DFT results

Within r2SCAN+rVV10, C₅H₁₅NO₇P₂ in P1̄, #2 is found to have a dNN(H–O) of 0.98 Å, a dNN(H–N) of 1.03 Å, a dNN(C–H) of 1.09 Å and a dNN(P–O) of 1.49 Å.
Cs₃KCu₂Cl₆ in P3̄m1, #164 was studied in r2SCAN+rVV10, where its dNN(Cu–Cl) equals 2.19 Å, its dNN(K–Cl) equals 2.97 Å, its dNN(Cs–Cl) equals 3.40 Å and its dNN(Cs–Cu) equals 3.48 Å.
Within r2SCAN+rVV10, RbMnScSe3 in Cmcm is found to have a dNN(Mn–Se) of 2.45 Å, a dNN(Sc–Se) of 2.75 Å and a dNN(Rb–Se) of 3.42 Å.
Sc₅Bi₄ in I4/m, #87 was studied in r2SCAN+rVV10, where its dNN(Sc–Bi) equals 2.94 Å.
Within r2SCAN, Y₆CAs₂ in P2₁/c, #14 is found to have a dNN(Y–C) of 2.46 Å and a dNN(Y–As) of 2.90 Å.
Within r2SCAN, FeRhPdZn in F4̄3m, #216 is found to have a dNN(Fe–Pd) of 2.60 Å, a dNN(Fe–Rh) of 2.60 Å and a dNN(Rh–Zn) of 2.60 Å.
Within r2SCAN+U+rVV10, CsNaFeBr4 in P-1 is found to have a dNN(Fe–Br) of 2.42 Å, a dNN(Na–Br) of 2.87 Å and a dNN(Cs–Br) of 3.49 Å.
WPd₆Au in P4/mmm, #123 was studied in r2SCAN, where its dNN(Pd–Pd) equals 2.70 Å, its dNN(W–Pd) equals 2.70 Å and its dNN(Pd–Au) equals 2.78 Å.